First-principles data

RPBE gives ordered Hf0.5Ti0.5B2 (Immm, #71) (remark: doubtful: it includes the strain energy of another functional's geometry) an alloy formation enthalpy from the P6/mmm parent compounds TiB2 and HfB2 of 26.60 meV/atom.